Calculated properties

r2SCAN+U+rVV10 run on CuGeO3 (Pnma, no. 62) finished: maximum altermagnetic spin splitting = 0.16 eV, average altermagnetic spin splitting = 0.021 eV, energy of the lowest non-altermagnetic order relative to the lowest altermagnetic order = 1.5 meV per magnetic atom